First-principles data

crystal	space group	system	theory	remark	work function [eV]
HgGaTeI	-	neutral Hg-on-I antisite defect in a sheet, 36-atom cell	BLYP	doubtful	3.97
Ba₄AsP	P4/mmm, tetragonal	(101) facet, 4.4 Å film	DFT (r2SCAN)	-	2.08
Mg₂NiSi	P6₃/mmc, hexagonal	(112̄0) facet, 10.2 Å film	hybrid DFT (HSE06)	-	4.10
Ba₂SrReO₆	C2/m, monoclinic	(010) facet, 8.9 Å film	DFT (r2SCAN)	-	2.64
Co5BSi2	I4/mcm	(101) surface, 5.8 Å film	DFT-PBEsol	-	4.86
Li2CaGe	Fm-3m	(110) surface, 9.3 Å film	DFT-PBEsol	-	3.04
CaAuBi2	P4/nmm	(100) surface, 11.7 Å film	DFT (r2SCAN)	-	3.85
Mg₄IrCu	P4/mmm, tetragonal	(110) facet, 9.1 Å film	r²SCAN+SOC	-	4.07
NbAuAl	P6̄m2, hexagonal	(112̄0) facet, 8.7 Å film	MS-B86bl	doubtful: the smearing may have much effect on the result	4.50
La₈Al₂Ge	C2/m, monoclinic	(100) facet, 8.8 Å film	DFT-PBEsol	-	2.96
Co₂PtTe₆	P3̄1m, trigonal	(112̄0) facet, 13.4 Å film	BEEF-vdW	-	5.22
Rh6CuAl5	Cmmm	(010) surface, 6.3 Å film	DFT-PBEsol	-	4.93
ScHfAu4	-	(010) film, about 9 Å thick ({100} on the underlying tetragonal axes), with Pt for the outermost Au	DFT (r2SCAN)	-	4.20
W₂Mo	I4/mmm, tetragonal	(110) facet, 11.1 Å film	DFT (LDA)	-	4.97
BaNiGe₂	R3̄m, rhombohedral	(112̄0) facet, 6.1 Å film	HSEsol+SOC	-	3.16
Ag₅Sn	Cmmm, orthorhombic	(010) facet, 18.1 Å film	DFT-PBEsol	doubtful	4.36